DFT-r2SCAN predicts that WMnRuGa [F-43m] has a W 5d projected DOS at the Fermi level (states/eV per W atom) of 0.18, a Mn 3d projected DOS at the Fermi level (states/eV per Mn atom) of 0.22, a Ru 4d projected DOS at the Fermi level (states/eV per Ru atom) of 0.096, a Ga 4s projected DOS at the Fermi level (states/eV per Ga atom) of 0.001 and a Ga 4p projected DOS at the Fermi level (states/eV per Ga atom) of 0.021.
r2SCAN+rVV10 predicts that triclinic Br8 I2 Rb1 U1 [P-1] has a VB1–VB2 splitting in the spin channel of the VBM of 0.00 eV.
DFT-r2SCAN predicts that cubic Ta1 Zr7 [Fm-3m] has an electronic density of states N(EF) with SO coupling of 1.34 per eV per atom and a cohesive energy with SOC of 5.69 eV per atom.
r2SCAN+rVV10 shifted to the HSE06 gap gives C4H4Br2O4 [P21/c] a refractive index n along [010] at λ = 589 nm of 1.65, a 589 nm refractive index for polarization 3° off the c-axis of 1.72 and a refractive index n for 589 nm light polarised nearly normal to the b–c plane of 1.80.
DFT-r2SCAN gives tetragonal Au7 Ca2 In1 [P-4m2] a mean interband ε″ (800–2500 nm) of 41.
DFT-HSE06 predicts that AgCrF4 [Pmna] has a maximum magnitude of the atomic-sphere moment μ(Cr) of 2.39 μB.
DFT-r2SCAN predicts that hexagonal Al2 Pt1 Rh1 Ti2 [P-6m2] has an electronic DOS at the Fermi energy of 0.59 per eV per atom.
r2SCAN+U gives trigonal ordered Ba0.5Ca0.5Fe2O4 [P-31m] a modulus of the calcium nuclear quadrupole coupling e²Qq/h of 2.20 MHz, a highest pure quadrupole resonance frequency of calcium of 0.471 MHz, a principal component of the electric field gradient at the iron site of 1.45 ×10²¹ V/m² and a quadrupole asymmetry parameter for iron of 0.00.
r2SCAN+U predicts that monoclinic Ca2 Cr2 O7 [C2/m] has a largest sphere-integrated spin magnetisation of 0.80 μB.
r2SCAN+rVV10 predicts that Ba2Sb3 [P21/c] has a compression modulus of 32 GPa.
DFT-r2SCAN predicts that Ti3Ir2Zn2 [Cmmm] has an electronic DOS at the Fermi energy of 0.66 per eV per atom.
r2SCAN+rVV10 predicts that trigonal Br6 In1 Li1 Np1 [P-31c] has a net spin moment of 0.00 μB/atom.
r2SCAN+rVV10 gives TeOF2 [P21] a nearest-neighbour bond length d(Te–O) of 1.92 Å and a nearest-neighbour bond length d(Te–F) of 1.93 Å.
DFT-r2SCAN predicts that hexagonal Cu1 Ge1 La1 [P63/mmc] has an ε2^inter(0.5 eV) of 6.1, an ε2^inter(0.75 eV) of 14, an ε2^inter(1 eV) of 28, an ε2^inter(1.25 eV) of 34, an ε2^inter(1.5 eV) of 23 and an ε2^inter(2 eV) of 14.
r2SCAN+U+rVV10 gives (NH4)2TiF5 [Pnma] a density-of-states mass of conduction electrons of 15 m_e, a 300 K effective density of conduction-band states NC of 1.5e+21 per cm³, a gap to the next-higher conduction band in the same spin channel of 0.00 eV, a spin splitting between the conduction band edges of 0.65 eV, an effective mass (holes) of 13 m_e and a hole DOS mass mdh of 11 m_e.
DFT-r2SCAN predicts that hexagonal Al1 Au1 Mg1 [P-62m] has a R(450 nm) of 64 %, a R(550 nm) of 77 %, a R(633 nm) of 81 % and a R(650 nm) of 82 %.